We ran r²SCAN on rescaled PBEsol geometries on decohesion at a (0001) layer of magnesium atoms substituting for cobalt in hexagonal Co in P6_3/mmc (magnesium sheet concentration 4.78/nm², equivalent to 1 in every 4 primitive planar cells, neutral supercell, split at an interlayer distance of 1.98 Å) (remark: the same calculation in PBEsol missed its lab check) and found that its change in relaxed ideal work of fracture per Mg atom (energy at the new surface minus that in the bulk, negative if embrittling) is -1.57 eV and its relative change in relaxed W_sep vs. the pure crystal is -27.1 %. We ran r²SCAN+rVV10 on r²SCAN geometries on decohesion at a (111) layer of magnesium atoms substituting for silicon in cubic Si in Fd-3m (magnesium sheet concentration 1.95/nm², equivalent to 1 in every 4 primitive planar cells, neutral supercell, split at an interlayer distance of 2.36 Å) (remark: not checked against measurements; may depend on the slab's thickness; less certain, as the guest may lift the face's reconstruction) and found that its change in relaxed ideal work of fracture per Mg atom (energy at the new surface minus that in the bulk, negative if embrittling) is -2.59 eV, its relative change in relaxed W_sep vs. the pure crystal is -24.5 % and its relaxed W_sep (total for the two surfaces) is 2.49 J m⁻². When decohesion at a (111) layer of magnesium atoms substituting for copper in cubic Cu in Fm-3m (magnesium sheet concentration 4.52/nm², equivalent to 1 in every 4 primitive planar cells, neutral supercell, split at an interlayer distance of 2.06 Å) is calculated with r²SCAN+rVV10 on r²SCAN geometries (remark: the same calculation in r2SCAN missed its lab check), the change in relaxed ideal work of fracture per Mg atom (energy at the new surface minus that in the bulk, negative if embrittling) is -0.75 eV and the relative change in relaxed W_sep vs. the pure crystal is -14.6 %.